[r2SCAN+rVV10] isolated ZrO2(111) slab of 5 cation planes built from the cubic P-43m phase, at +3% biaxial strain, bare, held to its symmetry (remark: not checked against measurements; keeps its phase only while its symmetry is held; the k-mesh can miss a band edge): ionisation energy (polarization's positive face) = 6.66 eV, ionisation energy (polarization's negative face) = 6.57 eV, electron affinity (polarization's positive face) = 2.79 eV, electron affinity (polarization's negative face) = 2.71 eV, theoretical band gap (counting any surface states) = 3.86 eV
[RPBE on r2SCAN geometries] TiAl3 (I4/mmm, No. 139), Pd diffusing by the vacancy mechanism, Al-site species + V_Al pair, chemical-potential range cut off by elemental precipitation or spontaneous vacancies, stability against other compounds not imposed (remark: the same calculation in r2SCAN missed its lab check; diffusion in real samples may be far faster): activation energy of diffusion with equilibrium vacancies (Ti-rich) = 2.72 eV, activation energy of diffusion with equilibrium vacancies (Al-rich) = 3.24 eV
[ωB97M-V/SMD//B3LYP-D4] the aqueous reaction NH2OH + Zr(OH)3(OZr(OH)3) → Zr(OH)3(ONH2) + Zr(OH)4, undissociated molecules at 1 mol/L in pure water, no explicit solvent (remark: checked against only a few measurements): Gibbs energy of reaction at 25 °C = -12.9 kJ/mol, electronic energy of reaction = -0.3 kJ/mol
[DD-r2SCAN] m-HfO2, Hf vacancy, total magnetization (μB): 1 for q = -1, 0 for q = -2, metastable minimum for q = -1 (remark: one charge is never the lowest (negative U); the host also self-traps holes; such barriers missed their lab check, and real ones can be far lower): Marcus capture barrier (hole capture at charge -2) = 0.10 eV
[B3LYP-D4/C-PCM] Si–Br bond cleavage by F⁻ in SiH2(SiH3)–Br (a cluster model of halogen-etched silicon) in aqueous solution, extra explicit waters: 3, etchant: 1 M, mechanism: associative (remark: this method missed its lab check; rough, as its top isn't a saddle): Gibbs energy rise at 25 °C (between the two points that set ωB97M-V's barrier) = 36.2 kJ/mol
[ωB97M-V//ωB97X-D3(BJ)] gas-phase fragmentation of ReOF4⁺ to O⁺ and neutral ReF4 (remark: not checked against measurements): dissociation energy at 0 K = 9.19 eV
[r2SCAN+rVV10] capacitor stack at 0 V (film: wurtzite Al0.75Sc0.25N (0001), both electrodes: Co (0001)), hcp cobalt contacts strained to fit a film 8 cation layers thick, ordered alloy with the less common cation in zigzag chains, sharp interfaces, single polarization domain (remark: not checked against measurements; an electrode reconstructed): out-of-plane electric field in the film (negative if it opposes the polarization) = 2.0 MV/cm
[r2SCAN molecular dynamics] Cl-terminated Si0.5Ge0.5(100)-(2×1) (one Cl per dimer atom), recoil ejection of SiCl from the surface, kick along the outward normal to the group SiCl as a whole, which has 1 Si-Si and 2 Si-Ge bonds to the surface and whose Si lies 2.05 Å below the highest atom, 1.22 nm² cell at 0 K, one trajectory after a recoil of 7.958 eV: kinetic energy of the SiCl along the normal (at 12.23 fs) = 6.79 eV, kinetic energy of the SiCl along the normal (at 23.89 fs) = 4.80 eV, kinetic energy of the SiCl along the normal (at 37.22 fs) = 3.12 eV, kinetic energy of the SiCl along the normal (at 57.04 fs) = 2.14 eV, kinetic energy of the SiCl along the normal (at 74.9 fs) = 1.71 eV, kinetic energy of the SiCl along the normal (at 99.19 fs) = 1.31 eV
[transition-state theory with Eckart tunneling on PW6B95-D3(BJ)//ωB97X-D3(BJ)] the gas-phase ligand exchange CrO2Cl2 + AlH3 → CrH(O)2Cl + AlH2Cl (remark: not checked against measurements; overstated, as the saddle lies below the reactants; the pair may be trapped as a complex): log10 of the rate constant in cm³ molecule⁻¹ s⁻¹ (100 °C, high-pressure limit) = -10.7, log10 of the rate constant in cm³ molecule⁻¹ s⁻¹ (200 °C, high-pressure limit) = -11.2, log10 of the rate constant in cm³ molecule⁻¹ s⁻¹ (300 °C, high-pressure limit) = -11.4, log10 of the rate constant in cm³ molecule⁻¹ s⁻¹ (400 °C, high-pressure limit) = -11.6
[rev-vdW-DF2] Si-terminated tetragonal MoSi2(112) with Ge substituted for one first-layer Si atom: height of Ge above the clean surface's top atoms = 0.31 Å, displacement of Ge from the lattice site = 0.33 Å, distance from Ge to the nearest Si = 2.65 Å, distance from Ge to the nearest Mo = 2.66 Å, Bader charge of Ge = 0.04 e, largest displacement of a host atom = 0.08 Å
[r2SCAN+rVV10] amorphous TiO2 surface with an OH density of 4.1 nm⁻², reaction C4H9S* → C4H8 + S* + H* at a full inhibitor layer of butanethiol (bound by BuSH + OH* → C4H9S* + H2O; 2.7 per nm²), 1.46 nm² of surface per supercell (remark: one patch of a glass that a learned potential made): H-O distance at the transition state (a bond that the reaction forms) = 1.29 Å, S-C distance at the transition state (a bond that the reaction breaks) = 2.53 Å, C-H distance at the transition state (a bond that the reaction breaks) = 1.31 Å, lower bound on the transition state's imaginary frequency = 1004 cm-1
[ωB97X-D3(BJ)] gaseous Ir(O)H, name: hydridooxoiridium: harmonic wavenumber (mode 1 of 3 in ascending order) = 567 cm-1, harmonic wavenumber (mode 2 of 3 in ascending order) = 1022 cm-1, harmonic wavenumber (mode 3 of 3 in ascending order) = 2318 cm-1
[B2GP-PLYP-D3(BJ)//ωB97X-D3(BJ)] gaseous ScH, name: scandium monohydride (remark: not checked against measurements; a ground state's spin is unsure; not a one-electron transition, so may not be a spectrum's first strong band): vertical ionization energy = 6.25 eV
[PBE0-D3(BJ)/SMD//B3LYP-D4] aqueous cleavage of the Si-Cl bond of Si(OSiH3)2(OH)-Cl (a cluster model of SiO2 with leftover Cl) by HF, extra explicit waters: 3, etchant: 1 M, mechanism: associative (remark: this method missed its lab check): Gibbs energy barrier at 25 °C (largest rise from the reactants or any minimum reached first) = 49.4 kJ/mol, log10 of the Eyring rate per bond in s⁻¹ (25 °C, 1 mol/L of etchant) = 4.1
[r2SCAN-D4/SMD//B3LYP-D4 with no outer waters] the aqueous conversion of [WO2Cl2(OH)(H2O)]⁻ (distorted octahedral, singlet) to [WO2Cl2(OH)]⁻ (square pyramidal, singlet), balanced by liquid water (remark: not checked against measurements): standard Gibbs energy change at 25 °C = 6.6 kJ/mol
[ωB97M-V/C-PCM//B3LYP-D4] the aqueous oxidation of the Ga-As bond of Ga(OH)2(H2O)-AsH2 (a cluster model of GaAs) by H2O2, 1 further explicit water, etchant at 1 mol/L, multistep oxidation (remark: this method missed its lab check; includes the metal's uptake of water; the metal may hold too few waters): Gibbs energy of the reactant complex relative to the separated reactants (25 °C) = 0.8 kJ/mol, Gibbs energy of the intermediate relative to the separated reactants (with the bond whole and no new group other than water on the metal after the oxidant has split, 25 °C) = -254.9 kJ/mol, Gibbs energy of the product complex relative to the separated reactants (25 °C) = -302.7 kJ/mol